Calculated properties

Task: estimate the r2SCAN result for Ba$_{3}$UO$_{6}$ [P2$_{1}$/c, #14].
Answer: electron occupation of the 2p subshell per oxygen atom 5.0 and oxygen 2p band centre (filled states only, valence band top at zero) -1.57 eV

Task: estimate the r2SCAN result for Ti$_{5}$Si$_{3}$B [P6$_{3}$/mcm, #193].
Answer: electron occupation of the 3d subshell per titanium atom 3.0, occupied Ti 3d band centre relative to E$_{F}$ -1.73 eV, electron occupation of the 3p subshell per silicon atom 3.1, occupied Si 3p band centre relative to E$_{F}$ -2.89 eV, electron occupation of the 2p subshell per boron atom 2.5 and occupied B 2p band centre relative to E$_{F}$ -2.65 eV

Q: What does r2SCAN give for Sc$_{2}$Pt$_{2}$Ga$_{3}$Si [Cm, #8]?
A: The electron occupation of the 3d subshell per scandium atom is 1.9, the occupied Sc 3d band centre relative to E$_{F}$ is -2.42 eV, the electron occupation of the 5d subshell per platinum atom is 8.9, the occupied Pt 5d band centre relative to E$_{F}$ is -4.38 eV, the electron occupation of the 4s subshell per gallium atom is 1.1 and the occupied Ga 4s band centre relative to E$_{F}$ is -7.37 eV.

Task: estimate the r2SCAN result for LiTaO3 [P213].
Answer: electron occupation of the 5d subshell per tantalum atom 2.3, tantalum 5d band centre (filled states only, valence band top at zero) -3.72 eV, electron occupation of the 2p subshell per oxygen atom 5.0 and oxygen 2p band centre (filled states only, valence band top at zero) -2.25 eV

Q: What does r2SCAN give for IrBiSb [P21/c]?
A: The electron occupation of the 5s subshell per antimony atom is 1.7, the occupied Sb 5s band centre relative to E$_{F}$ is -9.79 eV, the electron occupation of the 5p subshell per antimony atom is 3.2 and the occupied Sb 5p band centre relative to E$_{F}$ is -3.75 eV.

Q: What does r2SCAN+rVV10 give for C4H6CuN6S2 [P21/c]?
A: The electron occupation of the 1s subshell per hydrogen atom is 0.6, the hydrogen 1s band centre (filled states only, valence band top at zero) is -8.05 eV, the electron occupation of the 3p subshell per sulfur atom is 4.4 and the sulfur 3p band centre (filled states only, valence band top at zero) is -2.78 eV.

Task: estimate the r2SCAN result for MnRhZn$_{4}$ [Immm, #71].
Answer: electron occupation of the 3d subshell per manganese atom 5.7, occupied Mn 3d band centre relative to E$_{F}$ -3.27 eV, electron occupation of the 4d subshell per rhodium atom 8.7, occupied Rh 4d band centre relative to E$_{F}$ -2.51 eV, electron occupation of the 3d subshell per zinc atom 10 and occupied Zn 3d band centre relative to E$_{F}$ -7.73 eV

Q: What does r2SCAN+rVV10 give for C$_{5}$H$_{4}$N$_{2}$O$_{4}$Zn [P2$_{1}$/c, #14]?
A: The electron occupation of the 2p subshell per nitrogen atom is 3.7, the nitrogen 2p band centre (filled states only, valence band top at zero) is -5.22 eV, the electron occupation of the 1s subshell per hydrogen atom is 0.6 and the hydrogen 1s band centre (filled states only, valence band top at zero) is -6.94 eV.

Q: What does r2SCAN give for Sn2Rh2SrBa [P4mm]?
A: The electron occupation of the 5p subshell per barium atom is 6.0, the occupied Ba 5p band centre relative to E$_{F}$ is -14.03 eV, the electron occupation of the 4d subshell per rhodium atom is 8.6, the occupied Rh 4d band centre relative to E$_{F}$ is -2.46 eV, the electron occupation of the 5s subshell per tin atom is 1.5 and the occupied Sn 5s band centre relative to E$_{F}$ is -7.74 eV.

Q: What does r2SCAN+rVV10 give for TiAt2Br [Amm2]?
A: The electron occupation of the 3d subshell per titanium atom is 2.7, the titanium 3d band centre (filled states only, valence band top at zero) is -2.45 eV, the electron occupation of the 6p subshell per astatine atom is 5.2, the astatine 6p band centre (filled states only, valence band top at zero) is -2.69 eV, the electron occupation of the 4p subshell per bromine atom is 5.3 and the bromine 4p band centre (filled states only, valence band top at zero) is -4.26 eV.

Q: What does r2SCAN+U give for Na$_{3}$PuO$_{4}$(OH)$_{2}$ [Fdd2, #43]?
A: The electron occupation of the 6d subshell per plutonium atom is 1.7, the plutonium 6d band centre (filled states only, valence band top at zero) is -3.06 eV, the electron occupation of the 5f subshell per plutonium atom is 4.8, the plutonium 5f band centre (filled states only, valence band top at zero) is -1.56 eV, the electron occupation of the 2p subshell per oxygen atom is 4.7 and the oxygen 2p band centre (filled states only, valence band top at zero) is -1.90 eV.

Task: estimate the r2SCAN result for La$_{5}$Rh$_{2}$In [I4/mcm, #140].
Answer: electron occupation of the 5s subshell per indium atom 1.2, occupied In 5s band centre relative to E$_{F}$ -5.38 eV, electron occupation of the 5p subshell per indium atom 2.3 and occupied In 5p band centre relative to E$_{F}$ -1.15 eV